formula; symmetry; system; experiment; method; result
Bi16MnMg7Ca16; P1; -; -; r2SCAN+rVV10; "density 5.66 g/cm³; decomposition energy ΔEd (compound minus competing phases) 6 meV per atom; cohesive energy per atom 3.19 eV per atom"
Zn4MgO5; I4/m; -; -; r2SCAN+rVV10; "density 6.36 g/cm³; decomposition energy ΔEd (compound minus competing phases) 59 meV per atom; cohesive energy per atom 4.16 eV per atom"
Ti4SrBa3O12; R3m; without spin polarization; -; r2SCANh; density 5.80 g/cm³
VTiC2; R-3m; -; -; r2SCAN meta-GGA; "density 5.39 g/cm³; cohesive energy per atom 6.91 eV per atom; electronic DOS g(EF) 0.40 per eV per atom"
GaZnSbTe; R3m; -; -; r2SCAN+rVV10; "density 5.63 g/cm³; decomposition energy ΔEd (compound minus competing phases) 25 meV per atom; cohesive energy per atom 2.85 eV per atom"
Sr2ZnSi2O7; P-421m; -; -; r2SCAN meta-GGA; "density 4.10 g/cm³; decomposition energy ΔEd (compound minus competing phases) -22 meV per atom; cohesive energy per atom 5.88 eV per atom"
Cu3La2; Cmcm; -; -; r2SCAN meta-GGA; "density 6.93 g/cm³; cohesive energy per atom 4.08 eV per atom; electronic DOS g(EF) 0.72 per eV per atom"
CaPt2Zn4; P42/mnm; -; -; DFT (PBEsol); "density 9.86 g/cm³; decomposition energy ΔEd (compound minus competing phases) -1 meV per atom; electronic DOS g(EF) 0.30 per eV per atom"
Nb8SnTi3Zn4Pb16O48; Cm; -; -; r2SCAN meta-GGA; "density 8.15 g/cm³; decomposition energy ΔEd (compound minus competing phases) 35 meV per atom; cohesive energy per atom 5.33 eV per atom"
SnY5Se4; I4/m; -; -; r2SCAN+rVV10; "density 5.85 g/cm³; decomposition energy ΔEd (compound minus competing phases) 2 meV per atom; cohesive energy per atom 5.44 eV per atom; electronic DOS g(EF) 0.39 per eV per atom"
ScTlTe2; R-3m; -; -; r2SCAN meta-GGA; "density 6.57 g/cm³; decomposition energy ΔEd (compound minus competing phases) -51 meV per atom; cohesive energy per atom 3.75 eV per atom"
Cu2SiS3; Cmc2_1; -; density = 3.81 g/cm³ (high-temperature form); r2SCAN+rVV10; "density 4.03 g/cm³; decomposition energy ΔEd (compound minus competing phases) 6 meV per atom; cohesive energy per atom 4.27 eV per atom"